Simulation summary

1. Nb2RhS6 (space group C2/m): DFT (LDA) N(E) within ~0.2 eV of E_F 0.329 states/eV per atom
2. Y4Ru3Ni (space group I4/mmm, No. 139): DFT-r2SCAN cell parameter a 4.793 angstrom, unit-cell edge length c 13.53 angstrom, mass density 7.667 g/cm³, mean NN distance 2.930 angstrom, min. internuclear distance 2.927 angstrom